Calculated properties

Q: What does r2SCAN give for the Mn-Fe-Zn compound MnFeZn (I4mm, No. 107)?
A: The Vzz(Zn) is -4.48 ×10²¹ V/m², the (Vxx − Vyy)/Vzz at the Zn site is 0.00, the unsigned quadrupole coupling constant (QCC) of Zn is 13.2 MHz and the frequency of the uppermost Zn NQR line is 3.96 MHz.

Task: estimate the r2SCAN result for MgAlVS4 (Imma).
Answer: energy separation to the next valence band of the same spin 0.00 eV

Task: estimate the r2SCAN result for strontium copper neptunium oxide (Sr2CuNpO6) (C2/m, No. 12).
Answer: shortest Cu–O distance 1.96 Å, shortest Np–O distance 1.98 Å and shortest Sr–O distance 2.48 Å

Q: What does r2SCAN give for Ta2RhPd6 (C2/m)?
A: The ε2 at 3 eV excluding the intraband (Drude) term is 23 and the ε2 at 5 eV excluding the intraband (Drude) term is 8.8.

Q: What does r2SCAN give for Cu5Zn2Al2 (C2/m)?
A: The elastic modulus c44 is 113 GPa, the elastic modulus c55 is 68.1 GPa, the elastic modulus c66 is 114 GPa, the elastic modulus c15 is -10.6 GPa, the elastic modulus c25 is 5.9 GPa and the elastic modulus c35 is 2.4 GPa.

Q: What does r2SCAN give for thallium bismuth cadmium fluoride (TlBiCdF6) (P-31c, No. 163)?
A: The Bi 6p orbital occupancy per atom is 1.0, the DOS-weighted average of E − E_VBM over occupied Bi 6p states is -4.12 eV, the Cd 4d orbital occupancy per atom is 9.9, the DOS-weighted average of E − E_VBM over occupied Cd 4d states is -6.15 eV, the F 2p orbital occupancy per atom is 5.7 and the DOS-weighted average of E − E_VBM over occupied F 2p states is -3.04 eV.

Q: What does r2SCAN+U give for lanthanum iron oxide (La3FeO7) (Cmcm, No. 63)?
A: The density of states at the Fermi level is 0.21 per eV per atom.

Task: estimate the r2SCAN result for Sc3Zr2Al3 (Immm).
Answer: shortest Zr–Al distance 2.96 Å and shortest Sc–Al distance 2.99 Å

Task: estimate the r2SCAN result for CeZnGeO (P4/nmm, No. 129).
Answer: reflection dip wavelength λ_dip 470 nm and reflectivity at the bottom of the spectral dip 21 %

Task: estimate the r2SCAN shifted to the HSE06 gap result for PbCu2(SeO3)2Br2 (Cmcm, No. 63).
Answer: energy at which direct absorption first reaches 1 per micrometre 3.11 eV, calculated onset–gap separation (E_onset − E_gap) 0.35 eV, energy at which direct absorption first reaches 10 per micrometre 3.43 eV, 589 nm absorption coefficient due to k-conserving transitions 0.00 per μm and photovoltaic efficiency limit of a 0.5 μm film from direct optical transitions 3.3 %

Q: What does r2SCAN give for the Ba-Ni-Ga compound BaNiGa4 (Pmma, No. 51)?
A: The shortest Ni–Ga distance is 2.29 Å and the shortest Ba–Ga distance is 3.39 Å.

Task: estimate the r2SCAN+rVV10 result for C6H7NO6S2 (P-1, No. 2).
Answer: electron effective mass m* along a direction tilted 10° from the reciprocal axis b* 2.9 m₀, me* (15° from [100]) 6.2 m₀ and me* (19° from [101]) 15 m₀